Simulation summary

formula  symmetry  case  method  remark  result
amorphous Ta2O5 with 4.7 OH groups/nm²  -  C atom (in C3H7AlO; bonded to 3 H and C; 1.6 Å above the adsorbate-free surface's top heavy atom) of the adsorbed product of the step O-H* + O-AlMe(OiPr)* → (O)2Al(OiPr)* + CH4 (earlier: AlMe2(OiPr) monomer binds at O-H and loses Me as CH4), surface coverage 0.79 nm⁻²  HSE06 ΔSCF on r2SCAN+rVV10 geometries  not checked against measurements; one small patch, and a learned potential made the glass; the surface is metastable, as it has a lower form; the product may have lower forms  C 1s binding energy shift relative to C bonded to 3 H and C in gas-phase AlMe2(OiPr) -0.52 eV
zinc-blende InP  F-43m  Au on In's site, charge +1, spin 3/2, about Td symmetry, nucleus: In with 4 P at 2.56 Å, 7.24 Å from the atom with the most spin, mean of 12 alike  hybrid DFT (HSE06)  the ground state is unsure  net unpaired spin inside the atomic Voronoi polyhedron 0.001 electrons; l = 1 component of the spin population in the atom's PAW sphere 0.002 electrons
TiN(111)/amorphous HfO2/TiN(111) with an excess of 5.2 O atoms nm⁻²  -  model's 2 Hf atoms bonded to eight O in the amorphous HfO2 in a stack  PBEsol on r2SCAN geometries  atoms' shifts narrowly missed their lab check; one small model of the interface; the stack has a lower, rebuilt form; the shift's zero is unsure by a few tenths of an eV; the frozen core made Hf's shifts 21% too large in test molecules  average initial-state Hf 4f core-level shift relative to the mean line in amorphous HfO2 3 to 5.5 Å from the metal 0.15 eV; minimum initial-state Hf 4f core-level shift relative to the mean line in amorphous HfO2 3 to 5.5 Å from the metal 0.06 eV; maximum initial-state Hf 4f core-level shift relative to the mean line in amorphous HfO2 3 to 5.5 Å from the metal 0.24 eV
the reaction Pt(CH3)2(CO)2(g) + 3 O3(g) → Pt(s) + 5/2 CO2(g) + 3 O2(g) + 3/2 CH4(g)  -  -  RPBE//rev-vdW-DF2  this method missed its lab check, putting depositions too far uphill  reaction energy (electronic) -12.61 eV; ΔG at 200 °C with each gas at 1 bar -14.17 eV; ΔG at 300 °C with each gas at 1 bar -14.51 eV; ΔG at 400 °C with each gas at 1 bar -14.83 eV
hydrogen interstitial (H_i) in a-In-W-Zn-O with In:W:Zn = 3:1:2  -  sample #6 (155 atoms), Fermi level at the CBM, relative to ½H2  HISS  a learned potential made the glass; not checked against measurements  E_f at the most stable site (q = +1) -0.43 eV; formation energy E_f at the most favorable site for charge -1, with the -1 state restricted to the hydride -0.67 eV
reaction Si3H8* + F* → SiH3SiH2SiH2* + HF* on Si/Ti-terminated C54-TiSi2(131) (axes a < b < c)  -  -  rev-vdW-DF2  not checked against measurements; a bond is so stretched that an adsorbate may be little more than its pieces  energy change of the surface reaction, each species adsorbed on its own 0.82 eV
shorted FeCAP made of (001)-oriented Pca21 Hf0.5Zr0.5O2 and (100)-oriented, oxygen-terminated IrO2 electrodes  -  8 cation planes thick, ordered alloy, rutile IrO2 strained to fit the film, abrupt single-domain model, polarization counted from cubic fluorite, with 1/2 O added for each outermost cation at its top interface, polarized toward the top interface, reached by spontaneous reversal from the opposite polarity  PBEsol with a finer k-mesh on r2SCAN+rVV10 geometries  not checked against measurements; the reference film became distorted at an interface; includes any change in the interface's reconstruction  energy change from the stoichiometric interface (relative to O2 at 0 K, uncorrected, with the stoichiometric capacitor polarized the opposite way) -0.34 eV per O added
amorphous indium zinc oxide with an atomic In:Zn ratio of 5:1  -  In atom (bonded to 5 O; 3.70 Å from the defect) at an O vacancy (charge +2; the missing O was bonded to 3 In; nearest metals In at 2.3 Å, In at 2.4 Å, In at 2.4 Å, In at 3.2 Å and In at 3.5 Å)  DFT (r2SCAN)  not checked against measurements; a learned potential made the glass; without the cell's charged background, about 0.2 eV higher per unit of positive charge; with the core hole its sign may differ  In 1s binding energy shift in the initial-state approximation, relative to the In mean in the pristine film 0.39 eV; ΔE_B(In 1s, initial state) with respect to the same site in the defect-free cell 0.07 eV
reaction of the F⁻ anion with WO2(OH)–OWO2OH (model compound for WO3) that cleaves the W–O linkage in water  -  without additional explicit water molecules, etchant 1 mol L⁻¹, route in which the metal binds the incoming group first  r2SCAN-D4/SMD//B3LYP-D4  this method missed its lab check; the change with temperature is unreliable; the metal has fewer neighbors than in many solids, so may react far more easily than its film; the metal may hold too few waters; with so few waters the barrier may be far off; ωB97M-V's barriers on metals are below measured ones; forms with a further bridge, which can be much lower, were left out  log10 of the per-bond transition state theory rate in s⁻¹ at 80 °C in 1 M etchant 9.4
amorphous gallium zinc oxide with an atomic Ga:Zn ratio of 1:5  -  Zn atom (bonded to 4 O at 1.89 to 2.04 Å), melt-quench model no. 3, without defects  DFT (r2SCAN)  such values missed their lab check; a learned potential made the glass  ⁶⁷Zn quadrupole coupling constant (C_Q) -20.8 MHz; asymmetry parameter η of the electric field gradient tensor 0.62
amorphous indium gallium oxide with an atomic In:Ga ratio of 1:2  -  O atom (bonded to 2 In and 1 Ga at 1.89 to 2.11 Å), melt-quench model no. 3, without defects  HSE06 on r2SCAN geometries  such values missed their lab check; a learned potential made the glass  ¹⁷O NMR quadrupolar coupling parameter C_Q 3.47 MHz
SiC (polytype 4H, P63mc) with 7.6×10²⁰ cm⁻³ of Tl impurities at 1.56% occupancy of the C sublattice  -  periodic array of neutral dopants, site beside 4 Si (hexagonal), at the undoped r2SCAN lattice, a competing form, moved to the site beside 4 Si (quasi-cubic), site symmetry 3m  DFT (r2SCAN)  not checked against measurements  energy above the most stable configuration (3m site symmetry) 0.15 eV; mean radius R_1 of the first coordination shell of Tl 2.292 Å; shortest Tl nearest-neighbor distance 2.268 Å; maximum nearest-neighbour distance of Tl 2.300 Å; off-site displacement of the thallium atom 0.06 Å; M_tot per dopant 0.99 μ_B